Computed values

2H-molybdenum ditelluride in P63/mmc, 2D sheet, 1L
functional: SCAN
remark: doubtful: it includes the strain energy of another functional's geometry
heat of formation: -0.26 eV atom⁻¹

Al1 In4 P4 Sb1 (010) surface in Cm, 8.4 Å thick film
functional: GGA-PBEsol
CBM depth below vacuum: 3.83 eV

HfTiS4 in P-3m1, Bi substituting for S (next to 3 Ti), 1 in 16
functional: PBE+D3(BJ)
unit cell dimension a: 3.490 Å
c-axis length: 11.63 Å
average distance from the dopant site to its 3 nearest neighbors: 2.961 Å
per-atom volume change ΔV/V0: 2.936 %

N3 Nb1 Ti2 (001) surface in I4/mmm, 12.8 Å thick film
functional: PET-OMAD-S (machine-learned potential)
surface energy per unit area: 1.32 J/m2

Mg1 S3 Zn2 in P3m1, V_Zn× (site 2 of 2), 24 atoms per supercell, pure elements as reference
functional: GGA-PBEsol
formation energy: 4.32 eV

C1 N2 Sc1 Zr2 in P3m1, Nb_Zr (next to 3 C and 3 N), 25% Nb substitution
functional: DFT-LDA
N(E) within ~0.4 eV of EF: 0.244 states/eV per atom

pyrite-type platinum diantimonide, Cu_Pt, site fraction 1/8
functional: r2SCAN meta-GGA
unit cell dimension a: 6.501 Å
average distance from the dopant site to its 6 nearest neighbors: 2.680 Å
per-atom volume change ΔV/V0: -0.031 %

Sn3Ge in I-42d
functional: GFN1-xTB (tight binding)
cell volume per atom: 20.7 Å^3/atom

Al1 As3 Ga1 In1 in Imm2
functional: PET-MAD-S 1.6 (machine-learned potential)
cell volume per atom: 24.6 Å^3/atom

costibite cobalt antimony sulfide (010) surface, 9.6 Å thick film
functional: GGA-PBEsol
mean nearest-neighbour (NN) spacing: 2.270 Å
z_max − z_min of the slab's atomic positions: 9.121 Å
shortest interatomic contact: 2.125 Å

Y2TaNbO8 in P-1
functional: r2SCAN meta-GGA
remark: doubtful: the cell and its end members may not have kept one structure
ΔE_mix vs. P21/c YNbO4 and P21/c YTaO4: 0.119 meV per atom

Cd1 Hf4 Pt1, (100)-oriented slab, ~12 Å thick ({001} of the parent tetragonal lattice), outermost Hf replaced by Ta
functional: GGA-PBE
mean nearest-neighbour (NN) spacing: 2.786 Å
vertical height h between the lowest and highest atoms: 9.577 Å
shortest interatomic distance between a substituted site and the remainder of the film: 2.657 Å